Simulation summary

rev-vdW-DF2 run on α-cristobalite SiO2(101) surface with 4.9 single silanol groups per nm², band of the symmetric N-C stretch of CH3 bonded to N (2 modes per cell) at the reacting site after the step O-Mo(NMe2)3* → O-MoH(NMe2)2* + MeN=CH2 (earlier: Mo(NMe2)4 binds at O-H and loses NMe2 as HNMe2), 1.6 nm² per periodic cell (remark: not checked against measurements; the product may have lower forms) finished: IR intensity per cell from the dynamic dipole normal to the surface = 79 km/mol
rev-vdW-DF2 run on Si(111), with one OH on each top Si atom, band of the umbrella of CH3 bonded to Si (3 modes per cell) at the reacting site after the step O-H* + SiMe3(NMe2) → O-SiMe3* + HNMe2, 1.2 nm² cell (remark: not checked against measurements; an idealized termination; the product may have lower forms) finished: IR intensity per cell from the dynamic dipole normal to the surface = 19 km/mol